Formula	Space group	System	Method	Result
A-lanthanum oxide	-	Ge_La–Al_La complex, charge -1, C1 but nearly Cs symmetry	DFT (r2SCAN)	mean distance from Al to 4 O neighbours (for the defect's Al) 1.799 Å; net spin moment 0 μB
cubic Y2O3	Ia-3	Al on Y's site next to Ca on Y's site, charge -1, C1 symmetry	RPBE at r²SCAN's lattice	mean distance from Al to 4 O neighbours (for the defect's Al) 1.872 Å